First-principles data

When an O atom (bonded to 1 In and 2 Ga; to 2 In and 2 Ga without the defect; 3.62 Å from the defect) at interstitial H (charge +1; as a hydroxyl; nearest metals Zn at 2.2 Å, Zn at 2.4 Å, Zn at 2.7 Å, In at 2.7 Å and In at 2.9 Å) in non-crystalline InGaZnO4 is calculated with DFT (r2SCAN) (remark: not checked against measurements; a learned potential made the glass; without the cell's charged background, about 0.2 eV higher per unit of positive charge; with the core hole its sign may differ), the initial-state O 1s binding energy relative to the average for oxygen in the defect-free film is 0.06 eV and the initial-state O 1s core-level shift (CLS) from the same atom's binding energy in the pristine structure is 0.16 eV.